Calculated properties

Crystal  Space group  Functional  Shear elastic modulus [GPa]  Young's modulus [GPa]
InAlSiS4  I222  PBEsol  14  35
Hf₂Sc₂LuCsN₆  P3̄m1  r2SCAN  101  251
ZnCd₂MgS₄  I4̄  r2SCAN+rVV10  21  57
Sc₆Ge₇Br  Cmcm  r2SCAN+rVV10  53  129